Calculated properties

We ran PBE on ZnO [P42/mnm] and found that its lowest optical phonon at the zone centre (negative if imaginary) is 54.39 cm⁻¹.
We ran rev-vdW-DF2 on zinc blende HfC (uniaxially strained by -1.2% along [111]) and found that its lowest optical phonon at the zone centre (negative if imaginary) is 549.4 cm⁻¹.
When SrSO3 [P21/m] is calculated with SevenNet-0 (machine-learned potential), the lowest optical phonon at the zone centre (negative if imaginary) is 82.17 cm⁻¹.
When 2H-GaP is calculated with r2SCAN+D4, the lowest optical phonon at the zone centre (negative if imaginary) is 47.20 cm⁻¹.
We ran PBE on InGaPSb [P3m1] (+1% biaxial strain in the (0001) plane) and found that its lowest optical phonon at the zone centre (negative if imaginary) is 40.59 cm⁻¹.
We ran SevenNet-0 (machine-learned potential) on Pb₃Zr₂S₇ [I4/mmm] and found that its lowest optical phonon at the zone centre (negative if imaginary) is -86.73 cm⁻¹.
We ran SevenNet-l3i5 (machine-learned potential) on Pt₂Pd₂GeNi [Pmmm] and found that its lowest optical phonon at the zone centre (negative if imaginary) is 73.01 cm⁻¹.
We ran MACE-MPA-0 (machine-learned potential) on cubic Laves phase CaPd₂ (at a pressure of 4 GPa) and found that its lowest optical phonon at the zone centre (negative if imaginary) is 68.06 cm⁻¹.